Computed values

[r²SCAN] a-In–Ga–Zn–O with cation ratio In:Ga:Zn = 3:2:1, Ga atom (with a share of the trapped electrons; neighbours O at 1.88, 1.92, 1.93 and 2.19 Å; nearest metal In at 2.85 Å; 1.76 Å from the defect) at an O vacancy holding one H (charge -1; as H on metal; the missing O was bonded to 1 In, 1 Ga and 1 Zn; nearest metals In at 1.7 Å, Ga at 1.8 Å, Ga at 2.7 Å, Ga at 3.1 Å and In at 3.7 Å) (remark: such values missed their lab check; a learned potential made the glass; metals trap two of the electrons, and in HSE06 such forms are almost never as stable as charge +1; includes a lasting rearrangement of the glass): nuclear quadrupole coupling constant C_Q of ⁷¹Ga = 5.9 MHz, quadrupole asymmetry parameter η = 0.59
[PBE0-D3(BJ)/SMD//B3LYP-D4] Sn–N bond scission by HCl(aq) in the SnF3-NHSn(OH)3 cluster model of an oxidized Sn nitride surface, reactants plus 3 explicit H2O, preformed etchant complex conc. 1 M, incoming group attaches to the metal first (remark: this method missed its lab check; no saddle was found, so a constrained structure stands in for it; includes the metal's uptake of water; the metal may hold too few waters; forms with a further bridge, which can be much lower, were left out): Gibbs energy at 25 °C of the second transition state, where the tin–nitrogen bond breaks, referenced to infinitely separated reactants = -103.5 kJ mol⁻¹
[r²SCAN on HSE06 geometries] sapphire (Al2O3), Zr_Al–Zn_Al complex, charge -1, spin 1/2, about C1 symmetry, nucleus: Zn with 6 O at 1.91 to 2.24 Å, part of the defect, 2.82 Å from the atom with the most spin: quadrupole coupling constant of ⁶⁷Zn = 17.8 MHz, atomic spin population (Voronoi partitioning) = 0.006 electrons
[CCSD(T)//ωB97X-D3(BJ)] VOCl3 + CH3 → VOCl2 + CH3Cl (abstraction, gas phase) (remark: the same calculation in ωB97M-V missed its lab check on transition metals' reaction enthalpies): reaction enthalpy ΔHr (298 K) = -30.4 kJ mol⁻¹
[DD-r²SCAN] α-quartz SiO2, Mg_Si–C_Si complex, most favourable atomic arrangement for each defect charge (remark: not checked against measurements): relaxation volume in charge state -2 with the Fermi level at the valence band maximum = -6.9 Å^3, relaxation volume of the defect with charge -2, electron chemical potential at the CBM = -48.2 Å^3, change in formation energy per unit tensile biaxial strain in the (001) plane for charge state -2 with the Fermi level at the valence band maximum = 10 meV/%, rate of change of the formation energy with uniaxial-stress tensile strain along [100], q = -2, Fermi energy at the valence band edge, lowest value over orientations = -35 meV/%, max ∂E_form/∂ε for [100] uniaxial stress, tension positive, maximum taken over orientations, charge state q = -2, εF = VBM = 54 meV/%
[PBEsol ΔSCF on r²SCAN+rVV10 geometries] bare Cu(111), Cl atom (bonded to 3 Cu of the surface) of the adsorbed product of the step BCl3 → BCl2* + Cl*, coverage 1.14 per nm² (remark: its lab check passed, but had no case like this; the product may have lower forms): Cl 2p3/2 binding energy (referenced to the Fermi level, calibrated to one measured line) = 198.43 eV
[r²SCAN] additional ruthenium atom in the amorphous SrTiO3 matrix, in the 0 charge state, mean over the most stable site of each cell (remark: this method missed its lab check; a learned potential made the glass): distance from Ru to its nearest neighbor = 2.01 Å
[HSE] 4H-SiC, Ti_Si–O_C complex, 4H polytype, charge +1, spin 1/2, on the hexagonal site of C and the quasi-cubic site of Si, about Cs symmetry, nucleus: Ti with 3 C at 2.00 to 2.14 Å and 1 O at 2.13 Å, part of the defect and with the most spin (remark: transition-metal guests' couplings missed their lab check; the orbital term is left out, and may be large): A_dip(⁴⁷Ti) (A∥ = A_iso + 2A_dip) = 13.8 MHz
[HISS] Cl on O's site in amorphous In-Ga-Zn oxide (In:Ga:Zn = 4:2:3), at an O site originally bonded to Ga at 1.82 Å, Zn at 1.97 Å, Zn at 2.02 Å, In at 2.26 Å (remark: a learned potential made the glass; not checked against measurements; one site in one model; includes a lasting rearrangement of the glass): Fermi level, counted upwards from the conduction band minimum, at which the ion takes two electrons and parts into a neutral O vacancy and a distant ion (charge +1) = 0.07 eV
[r²SCAN] missing O atom with 2 H atoms added, near the boundary of amorphous HfO2 on amorphous SiO2, z = 5.5 Å into amorphous HfO2, with z = 0 at interface 1 (remark: one site in one model; the passivant doesn't stay bonded at the defect; this method missed its lab check): oxygen-hydrogen bond length, charge state +4 = 0.966 Å, harmonic ν(O-H) at charge state +4 = 3748 cm⁻¹, anharmonically corrected O-H stretching frequency, q = +4 = 3576 cm⁻¹, harmonic O-D stretch wavenumber at charge state +4 = 2729 cm⁻¹, anharmonic O-D LVM wavenumber, q = +4 = 2636 cm⁻¹
[HSE06-D3(BJ)//r²SCAN+rVV10] amorphous InGaZnO4 with 6.9 × 10¹⁴ OH groups/cm², reaction O-H* + ZnMe2 → O-ZnMe* + CH4 (first ligand exchange), 1.16 nm² supercell (remark: one patch of a glass that a learned potential made): calculated E_gap (thin slab, incl. surface states, before reaction) = 3.01 eV, top of the slab's occupied states referenced to vacuum before the step = -6.69 eV, E_LUMO of the slab vs. vacuum (before the step) = -3.68 eV, calculated band gap Eg of the thin slab with surface states at the transition-state geometry = 2.98 eV, calculated post-reaction bandgap of the thin slab with surface states included and any volatile product desorbed = 2.94 eV, energy of the slab's highest occupied state with respect to vacuum after reaction and desorption of any gaseous byproduct = -6.62 eV
[optB88-vdW//rev-vdW-DF2] formation of 2 O* from surface-bound O2 on the (211) facet of Rh with 1.7 Cp rings per nm² already adsorbed, surface cell area 1.78 nm² (remark: not checked against measurements; it may split as it lands; the search may have missed a lower arrangement of the layer): surface reaction energy ΔE, each adsorbate in its own cell = -2.45 eV
[HISS] zinc substituting for aluminum near the interface of amorphous Al2O3 on amorphous In3GaZn2O8, 4-coordinated site (all O) in amorphous Al2O3, 1.3 Å away from interface 1 (remark: one site in one model; shallow levels aren't counted; includes a wider rearrangement of the stack): equilibrium charge state for EF = E_VBM of a-In3GaZn2O8 = 1 e, stable charge state with the Fermi level at the conduction band minimum of a-In3GaZn2O8 = -1 e
[r²SCAN] Pd2Si [P-62m], Sn_Si center, lowest-energy inequivalent site, rich limits bounded by the elemental phases or spontaneous vacancy formation, competing compounds not considered (remark: not checked against measurements): heat of solution of bulk tin at the Pd-rich limit = -1.71 eV, heat of solution of bulk tin at the Si-rich limit = 0.37 eV
[rev-vdW-DF2] *Al(N(CH3)2)2Cl → *Al(N(CH3)2)2 + *Cl on RuAl(110) (Al/Ru termination) (remark: this method puts whole depositions too far uphill): surface reaction energy ΔE, each adsorbate in its own cell = 0.40 eV
[RPBE//rev-vdW-DF2] dissociation step *Ir(CH2CHCH2)2 → *Ir(CH2CHCH2) + *CH2CHCH2 on the (100) facet of Ir (remark: this method puts whole depositions too far uphill): surface reaction energy ΔE, each adsorbate in its own cell = -0.26 eV
[LC-ωPBE-D3(BJ)/SMD//B3LYP-D4 with no outer waters] the aqueous conversion of [Te(C4H4O6)(OH)2] (seesaw, singlet, ligand bound by 1 alcohol O and 1 carboxyl O, protonated at alcohol O and carboxyl O) to [Te(C4H4O6)(OH)2(H2O)] (square pyramidal, singlet, ligand bound by 1 alcohol O and 1 carboxyl O, protonated at alcohol O and carboxyl O), balanced by liquid water; ligand, in any protonation state: L-tartrate (remark: not checked against measurements): ΔG⦵ at 25 °C = 13.1 kJ mol⁻¹
[LDA] C-doped BaTiO3 perovskite (1 C replacing Ti per 8 f.u.), fully relaxed, space group R3m, pseudocubic a ≤ b ≤ c, single-domain response at constant strain, 0 K (remark: the same calculation in r2SCAN+rVV10 missed its lab check; functionals give different forms of the perovskite cell; the cell is polar, so this may be a frozen ferroelectric's response): minimum principal static relative permittivity = 48.7, middle eigenvalue of the static dielectric tensor = 75.8, largest eigenvalue of the static dielectric tensor = 75.8
[r²SCAN molecular dynamics] H/Si(111) (initially one H atop each surface Si) with 1.7 × 10¹⁴ cm⁻² of added HF, recoil ejection of Si from the surface, kick along the outward normal to the Si atom and not to its ligands, which has 1 Si-Si, 2 Si-F and 1 Si-H bonds to the surface or its ligands and lies 0.65 Å below the highest atom, 1.15 nm² cell at 0 K, one trajectory after a recoil of 5.19 eV, the departing fragment being the kicked atoms with any ligands that hung on them, less any that have broken away (remark: may be off, as the trajectory didn't conserve energy well): magnetic moment within the departing fragment's atomic spheres at 21.96 fs = 0.00 μB, magnetic moment within the departing fragment's atomic spheres at 49.67 fs = 0.33 μB, magnetic moment within the departing fragment's atomic spheres at 81.43 fs = 0.41 μB, magnetic moment within the departing fragment's atomic spheres at 118 fs = 0.27 μB
[r²SCAN on r²SCAN+rVV10 geometries] vitreous ZnSnO3, one H2 molecule (remark: not checked against measurements; a learned potential made the glass; for the intact gas, which may also react with the glass; in some cells one of the path's saddles is unconfirmed, so the barrier may be too low, or a lower path may be missing, or the gas reacts beyond the saddle, or the energy may include a settling of the glass): median Ea for permeation (highest transition state on the easiest route through the glass vs. the free gas, n = 3 cells) = 1.79 eV
[r²SCAN] Al3Ru2 [I4/mmm], freestanding 1.26 nm (101) film, 21 atomic planes, both surfaces truncated at the Al plane 0.58 Å above the next Al plane: N(EF) = 0.286 states/(eV atom)
[r²SCAN] Mo [Im-3m], cleavage fracture along a (100) sheet of B_i defects, B coverage 2.52 atoms nm⁻² or 1 per 4 primitive 1×1 cells, no net cell charge, cleavage through a 1.58 Å interlayer gap, B on the relaxed free surface after separation (remark: r2SCAN probably overstates the clean faces' magnetism): vacuum work function (of the face with B) = 4.35 eV
[r²SCAN] ZnO, Na_Zn–N_O complex, charge -1, C3v symmetry, local vibrational mode: the 2nd highest of 2, in a phonon gap (remark: its lab check passed, but had no case like this): Δω_harm (¹⁴N → ¹⁵N at the defect N) = -4.7 cm⁻¹
[PBEsol ΔSCF on HSE06 geometries] Si3N4 on polar Al0.25Ga0.75N surfaces, Ga atom (bonded to 3 N at 2.01 to 2.03 Å; 1.8 Å from the defect's centre; 5.8 Å into the Al0.25Ga0.75N from the interface at the metal face (0001) of Al0.25Ga0.75N) at an N vacancy (charge 0; spin moment 1 μB; 5.8 Å into the Al0.25Ga0.75N from the interface at the N face (000-1) of Al0.25Ga0.75N) in a stack (remark: atoms' shifts narrowly missed their lab check; one small model of the interface): Ga 2p binding-energy shift excluding final-state screening, vs. the same atom with no defect = -0.08 eV, final-state component of the Ga 2p CLS vs. the same atom in the defect-free cell = -0.59 eV